crystal, symmetry, case, functional, result
TaFe2, P63/mmc, -, PBEsol, volume 12 Å³ per atom
RbSmGaH7, "P2_1/c, No. 14", -, r²SCAN, density 3.93 g/cm³; energy above competing phases 116 meV/atom
Nb2Si, I4/mcm, -, isotropic Eliashberg theory in r²SCAN, superconducting temperature by isotropic Eliashberg theory in r2SCAN 0.3 K
Bi2PN, "P-62m, No. 189", -, r²SCAN+rVV10, density 7.55 g/cm³; energy above competing phases 357 meV/atom; cohesive energy 3.19 eV/atom; states at Fermi level 0.39 per eV per atom
CoPd5Ge3, Pmm2, "double counting: fixed, bands: r2scan, kelvin: 600", r²SCAN+DMFT at 600 K with a fixed double counting, "magnetic ions' share of the states at the poorer edge of the gap by DMFT, taken as 0 if there is no gap or a wide band sets it 0.00 %"
WCo2Pt, "I-4m2, No. 119", -, r²SCAN, volume 13 Å³ per atom
GaRuO4, "P2_1/c, No. 14", -, r²SCAN+rVV10, volume 10 Å³ per atom
BaSrIn2Se5, "Pca2_1, No. 29", -, r²SCAN, theoretical least direct gap 1.77 eV
Ni3GeS5, "Pmn2_1, No. 31", -, r²SCAN+rVV10, volume 17 Å³ per atom
CaPbMn2O6, "Pmc2_1, No. 26", -, r²SCAN+U, shear modulus 81 GPa; Young's modulus 209 GPa
VTe3, "Cmcm, No. 63", (041) surface, r²SCAN+rVV10, surface energy 0.3 J/m²
Pr2B4O8ICl, P-1, -, r²SCAN+rVV10, energy of formation -2.9 eV per atom